Calculated properties

1. Co (space group P63/mmc), free-standing 0.79 nm thick (0001) film, 4 atomic layers, with 9.6 F atoms/nm² adsorbed in an ordered layer on the top face: RPBE on rescaled PBEsol geometries (remark: not checked against measurements) adsorption energy per F atom (against ½ F2, negative if bound, without zero-point energy) -2.79 eV